DFT results

amorphous In-Ga-Zn oxide (In:Ga:Zn = 4:2:3), O atom (of a hydroxyl; neighbours Zn at 1.98 Å (which has 5 O), In at 2.23 Å (5 O), In at 2.38 Å (6 O); H at 0.973 Å; 0.97 Å from the defect) at interstitial H (charge -1; as a hydroxyl; nearest metals Zn at 2.4 Å, In at 2.6 Å, In at 2.6 Å, In at 3.0 Å and In at 3.0 Å) | r²SCAN (remark: not checked against measurements; a learned potential made the glass; it may ionize in a larger cell; metals trap two of the electrons, and in HSE06 such forms are almost never as stable as charge +1; includes a lasting rearrangement of the glass; without the cell's charged background, about 0.2 eV higher per unit of positive charge; with the core hole its sign may differ) | initial-state O 1s binding-energy shift (relative to its element's mean in the defect-free film): 0.62 eV | initial-state O 1s binding-energy shift (relative to the same atom without the defect): 0.42 eV
low-density non-crystalline InGaZnO4 (mass density 5.24 g/cm³), O atom (neighbours Zn at 1.92 Å (which has 4 O), Zn at 2.11 Å (5 O), In at 2.12 Å (6 O), In at 2.16 Å (6 O)), defect-free, melt-quenched sample 2 | r²SCAN (remark: not checked against measurements; a learned potential made the glass) | initial-state O 1s binding-energy shift (relative to its element's mean in the defect-free film): -0.30 eV
amorphous In-Ga-Zn oxide (In:Ga:Zn = 1:2:1), O atom (bonded to 1 Ga and 3 Zn; to 1 Ga and 2 Zn without the defect; 2.95 Å from the defect) at interstitial H (charge -1; as H on metal; nearest metals Zn at 1.5 Å, Ga at 2.1 Å, In at 3.3 Å, Zn at 3.4 Å and Ga at 3.5 Å) | r²SCAN (remark: not checked against measurements; a learned potential made the glass; usually not the lowest form at this charge; includes a lasting rearrangement of the glass; without the cell's charged background, about 0.2 eV higher per unit of positive charge; with the core hole its sign may differ) | initial-state O 1s binding-energy shift (relative to its element's mean in the defect-free film): -0.08 eV | initial-state O 1s binding-energy shift (relative to the same atom without the defect): 0.17 eV
Ga-Zn-O in the amorphous phase (Ga:Zn at. ratio 1:2), O atom (neighbours Ga at 1.83 Å (which has 4 O), Zn at 1.90 Å (3 O), Zn at 2.01 Å (4 O); 2.82 Å from the defect) at an O vacancy (charge 0; the missing O was bonded to 1 Ga and 3 Zn; nearest metals Zn at 1.5 Å, Ga at 1.7 Å, Zn at 2.0 Å, Zn at 3.1 Å and Zn at 3.2 Å) | r²SCAN (remark: not checked against measurements; a learned potential made the glass; with the core hole its sign may differ) | initial-state O 1s binding-energy shift (relative to its element's mean in the defect-free film): -0.74 eV | initial-state O 1s binding-energy shift (relative to the same atom without the defect): -0.59 eV
Ga2O3 (amorphous), O atom (bonded to 3 Ga; 3.45 Å from the defect) (the lower in shift of 2 such) at an O vacancy holding one H (charge -1; as H on metal; the missing O was bonded to 4 Ga; nearest metals Ga at 1.2 Å, Ga at 1.5 Å, Ga at 3.2 Å, Ga at 3.4 Å and Ga at 3.4 Å) | r²SCAN (remark: not checked against measurements; a learned potential made the glass; metals trap two of the electrons, and in HSE06 such forms are almost never as stable as charge +1; without the cell's charged background, about 0.2 eV higher per unit of positive charge; with the core hole its sign may differ) | initial-state O 1s binding-energy shift (relative to its element's mean in the defect-free film): -0.37 eV | initial-state O 1s binding-energy shift (relative to the same atom without the defect): 0.00 eV
amorphous 2:1:1 indium-gallium-zinc oxide, O atom (bonded to 1 In, 1 Ga and 1 Zn; 3.37 Å from the defect) at interstitial H (charge -1; as a hydroxyl; nearest metals In at 2.6 Å, In at 2.7 Å, Zn at 2.8 Å, Ga at 2.8 Å and Zn at 3.2 Å) | r²SCAN (remark: not checked against measurements; a learned potential made the glass; it may ionize in a larger cell; metals trap two of the electrons, and in HSE06 such forms are almost never as stable as charge +1; without the cell's charged background, about 0.2 eV higher per unit of positive charge; with the core hole its sign may differ) | initial-state O 1s binding-energy shift (relative to its element's mean in the defect-free film): -0.61 eV | initial-state O 1s binding-energy shift (relative to the same atom without the defect): -0.33 eV
Ga-Zn-O in the amorphous phase (Ga:Zn at. ratio 1:5), O atom (bonded to 3 Zn; to 4 Zn without the defect; 2.55 Å from the defect) at an O vacancy (charge +2; the missing O was bonded to 4 Zn; nearest metals Zn at 1.9 Å, Zn at 2.4 Å, Zn at 2.7 Å, Zn at 2.8 Å and Ga at 3.1 Å) | r²SCAN (remark: not checked against measurements; a learned potential made the glass; includes a lasting rearrangement of the glass; without the cell's charged background, about 0.2 eV higher per unit of positive charge; with the core hole its sign may differ) | initial-state O 1s binding-energy shift (relative to its element's mean in the defect-free film): 0.62 eV | initial-state O 1s binding-energy shift (relative to the same atom without the defect): 0.00 eV
amorphous 1:3:2 indium-gallium-zinc oxide, O atom (bonded to 2 Ga and 1 Zn; 3.75 Å from the defect) at interstitial H (charge -1; as a hydroxyl; nearest metals Zn at 2.6 Å, In at 2.6 Å, In at 2.7 Å, Ga at 3.0 Å and Ga at 3.1 Å) | r²SCAN (remark: not checked against measurements; a learned potential made the glass; metals trap two of the electrons, and in HSE06 such forms are almost never as stable as charge +1; without the cell's charged background, about 0.2 eV higher per unit of positive charge; with the core hole its sign may differ) | initial-state O 1s binding-energy shift (relative to its element's mean in the defect-free film): -0.09 eV | initial-state O 1s binding-energy shift (relative to the same atom without the defect): 0.14 eV
amorphous 3:1:1 indium-gallium-zinc oxide, O atom (of a hydroxyl; neighbours Ga at 2.03 Å (which has 6 O), In at 2.18 Å (4 O), In at 2.22 Å (6 O); H at 0.971 Å; 0.97 Å from the defect) at interstitial H (charge -1; as a hydroxyl; nearest metals Ga at 2.3 Å, In at 2.5 Å, In at 2.5 Å, In at 2.8 Å and Ga at 2.9 Å) | r²SCAN (remark: not checked against measurements; a learned potential made the glass; it may ionize in a larger cell; metals trap two of the electrons, and in HSE06 such forms are almost never as stable as charge +1; includes a lasting rearrangement of the glass; without the cell's charged background, about 0.2 eV higher per unit of positive charge; with the core hole its sign may differ) | initial-state O 1s binding-energy shift (relative to its element's mean in the defect-free film): 0.81 eV | initial-state O 1s binding-energy shift (relative to the same atom without the defect): 1.15 eV
In-Zn-O in the amorphous phase (In:Zn at. ratio 1:3), O atom (bonded to 2 In and 2 Zn; 2.75 Å from the defect) at an O vacancy holding one H (charge -1; as H on metal; the missing O was bonded to 3 In and 1 Zn; nearest metals In at 1.7 Å, Zn at 2.0 Å, Zn at 2.2 Å, Zn at 2.7 Å and Zn at 3.0 Å) | r²SCAN (remark: not checked against measurements; a learned potential made the glass; it may ionize in a larger cell; metals trap two of the electrons, and in HSE06 such forms are almost never as stable as charge +1; without the cell's charged background, about 0.2 eV higher per unit of positive charge; with the core hole its sign may differ) | initial-state O 1s binding-energy shift (relative to its element's mean in the defect-free film): 0.28 eV | initial-state O 1s binding-energy shift (relative to the same atom without the defect): 0.28 eV
amorphous 1:1:2 indium-gallium-zinc oxide, O atom (bonded to 2 In and 2 Ga; 2.79 Å from the defect) at an O vacancy (charge 0; the missing O was bonded to 1 Ga and 3 Zn; nearest metals Ga at 1.4 Å, Zn at 1.7 Å, Zn at 2.0 Å, Zn at 2.2 Å and In at 2.9 Å) | r²SCAN (remark: not checked against measurements; a learned potential made the glass; with the core hole its sign may differ) | initial-state O 1s binding-energy shift (relative to its element's mean in the defect-free film): 0.36 eV | initial-state O 1s binding-energy shift (relative to the same atom without the defect): -0.17 eV
amorphous 5:1:6 indium-gallium-zinc oxide, O atom (bonded to 2 In and 2 Zn; 3.57 Å from the defect) at an O vacancy (charge 0; the missing O was bonded to 2 In and 1 Ga; nearest metals Ga at 1.5 Å, In at 1.8 Å, Zn at 3.2 Å, In at 3.3 Å and Zn at 3.4 Å) | r²SCAN (remark: not checked against measurements; a learned potential made the glass; includes a lasting rearrangement of the glass; with the core hole its sign may differ) | initial-state O 1s binding-energy shift (relative to its element's mean in the defect-free film): -0.26 eV | initial-state O 1s binding-energy shift (relative to the same atom without the defect): -0.29 eV